{"formula": "hydroxylated monoclinic HfO2 (-111) facet with 2.3 terminal OH and 2.3 μ-OH groups per nm²", "case": "surface Hf atom (bonded to 6 O, and to C of the adsorbate; 1.5 Å below the adsorbate-free surface's top heavy atom; one of 2 alike) beside intact adsorbed MgCp2, coverage 0.76 per nm²", "xc": "r2SCAN+rVV10", "remark": "partly dissociated, with a bond stretched by over 18%", "d_min(Hf–O) [Å]": 2.03, "longest Hf–O bond length [Å]": 2.26, "Hf–C bond length to the adsorbate [Å]": 2.58}